Task: estimate the GW (G0W0@r²SCAN) result for the bismuth indium oxide Bi$_3$InO$_6$ in R$\bar{3}$.
Answer: computed widest gap near the Fermi level 3.244 eV and computed gap between filled and empty levels 3.244 eV